DFT results

Formula & Symmetry & Case & experiment & Method & Remark & Result \\
\hline
ordered In0.25Ga0.75N & P3m1 & neutral vacancy on the gallium sublattice (VGa) (site 3 of 3), cell size N_atoms = 32 & - & DFT-PBEsol & doubtful: the moment doesn't fit the electron count, so bands are partly filled on this k-mesh & total spin moment per cell 2.452 μ_B; maximum site-projected spin moment 0.418 μ_B \\
Ag3PS4 & Pmn2_1 & (100) slab, slab thickness = 3.8 Å & - & DFT-PBEsol & - & surface energy σ 0.44 J/m2 \\
SnGeSeTe & R3m & - & - & DFT-PBEsol & - & lowest optical-branch frequency at the BZ center (negative for an imaginary mode) 68.97 cm-1 \\
ordered WGe0.5Si1.5 & Amm2 & (010) slab, slab thickness = 6.9 Å & - & DFT-PBEsol & - & electronic density of states near the Fermi level (within about 0.2 eV) 0.679 states/eV per atom \\
WTaS4 & P-6m2 & arsenic atom occupying a sulfur lattice site (AsS) (next to 3 Ta), sublattice concentration 1/16 & - & rev-vdW-DF2 & - & electronic density of states near the Fermi level (within about 0.4 eV) 0.368 states/eV per atom \\
HfTiGe2Si2 & C2 & (100) slab, slab thickness = 4.4 Å & - & DFT-PBE & - & work function Φ 4.21 eV \\
chalcopyrite CdGeP2 & I-42d & (110) slab, slab thickness = 8.1 Å & CdGeP2 (chalcopyrite, I-42d): electron affinity = 3.98 eV & DFT-PBEsol & - & electron affinity 4.51 eV \\
MgCoO2 & Pmn21 & - & - & PET-OMat-S (machine-learned potential) & not the ground state & volume per atom 12.3 Å³ per atom \\
Li8Cd4SnPd3 & Pm-3m & - & - & DFT (LDA) & doubtful: it includes the strain energy of another functional's geometry & formation enthalpy -0.39 eV per atom \\
ordered Ga0.8Al0.2As & Cm & (11-20) slab, slab thickness = 8.1 Å & - & DFT (r2SCAN) & - & mean nearest-neighbour distance 2.433 Å; separation of the film's two opposite outermost atomic planes 6.526 Å; minimum nearest-neighbour distance 2.420 Å \\
Zn2NCl & Pna21 & (100) surface, 9.1 Å film & - & DFT-PBEsol & - & surface energy σ 0.71 J/m2 \\
MoP & P3m1 & - & - & AM05 & - & electronic density of states near the Fermi level (within about 0.4 eV) 0.402 states/eV per atom \\
SnGeSi & P3m1 & (11-20) slab, H-capped slab of thickness 8.3 Å & - & r²SCAN+rVV10 & - & E_vac − E_VBM 4.64 eV \\
PtNiSi2 & Pmn21 & - & - & DFT-PBEsol & - & formation enthalpy -0.65 eV per atom \\
Cd3S2Se & Cm & arsenic atom occupying a selenium lattice site (AsSe) (site 1 of 2), sublattice concentration 1/6 & - & DFT-PBE & doubtful: it includes the strain energy of another functional's geometry & substitutional energy 2.09 eV \\
Al4AsSb2P & Pm & neutral vacancy on the phosphorus sublattice (VP), supercell size: 32 atoms, reference: pure elements & - & RPBE & doubtful: it includes the strain energy of another functional's geometry & ΔE_f 3.38 eV \\
GaAl4P3As2 & Cm & - & - & PBE0@PBE & - & calculated widest band gap in the vicinity of the Fermi level 2.398 eV; calculated occupied-unoccupied gap 2.398 eV \\
K2PbSiTe4 & C2/m & (010) surface, 6.3 Å film & - & PET-MAD-S 1.6 (machine-learned potential) & - & surface energy σ 0.17 J/m2 \\
In2AlAs3 & I-4m2 & (100) slab, slab thickness = 8.5 Å & - & PBE0@PBE & - & electron affinity 3.51 eV \\
Sc5Cl8 & C2/m & - & - & PBE+D3(BJ) & - & unit-cell edge length a 18.25 Å; lattice constant b 3.528 Å; lattice parameter c 12.95 Å; mass density 2.809 g/cm³; mean nearest-neighbour distance 2.515 Å; lattice angle β of the conventional cell 133.8 ° \\
ordered Mo0.5W0.5Se2 & P-3m1 & neutral selenium-on-tungsten antisite defect (SeW), cell size N_atoms = 36 & - & PBE+D3(BJ) & - & calculated occupied-unoccupied gap 0.000 eV \\
ordered SnSe1.25S0.75 & Cm & two-dimensional crystal, 2-layer & - & r²SCAN+D3(BJ) & doubtful & electron effective mass 0.34 m₀ \\
SnSb & - & thin (100)-oriented layer, ≈15-Å-thick layer & - & WC & doubtful & electronic density of states near the Fermi level (within about 0.2 eV) 0.427 states/eV per atom \\
BiSbTe2Se & R3m & two-dimensional crystal, number of layers: 1 & - & HSE06@PBE & - & calculated lowest direct band-gap energy E_dir 1.385 eV \\